Computed values

isolated Co adatom on Ru(0001) with 25% Mg in the top layer by transition-state theory on PBEsol (remark: not checked against measurements; the added element's arrangement is assumed) => rate per path of hopping in the easiest direction (25 °C) 4.6e-12 s⁻¹, rate per path of hopping in the easiest direction (100 °C) 3.2e-07 s⁻¹, rate per path of hopping in the easiest direction (250 °C) 0.10 s⁻¹, rate per path of hopping in the easiest direction (400 °C) 120 s⁻¹
a single F adatom on Au(111) by transition-state theory on RPBE with r2SCAN+rVV10's prefactor (remark: the same calculation in r2SCAN+rVV10 missed its lab check on barriers; only a scale, as the barrier is under 3 kT) => rate per path of hopping in the easiest direction (100 °C) 2.7e+11 s⁻¹, rate per path of hopping in the easiest direction (250 °C) 5.6e+11 s⁻¹, rate per path of hopping in the easiest direction (400 °C) 8.4e+11 s⁻¹